a-InGaO (In:Ga = 1:5), interstitial H (charge 0; as a hydroxyl; nearest metals Ga at 2.1 Å, Ga at 2.4 Å, In at 2.7 Å, Ga at 2.7 Å and Ga at 3.3 Å)
functional: HSE06 hybrid DFT
remark: not checked against measurements; a learned potential made the glass
energy gained per defect on disproportionation into the two neighbouring charge states, positive if this form is never stable, hydride only at -1: 0.74 eV

a-InGaZnO4 (cooling rate 3 K/ps), interstitial H (charge 0; as H on metal; nearest metals Zn at 1.7 Å, Zn at 1.8 Å, Ga at 2.9 Å, Zn at 3.4 Å and Zn at 3.5 Å)
functional: HSE06 hybrid DFT
remark: not checked against measurements; a learned potential made the glass
energy gained per defect on disproportionation into the two neighbouring charge states, positive if this form is never stable, hydride only at -1: 2.47 eV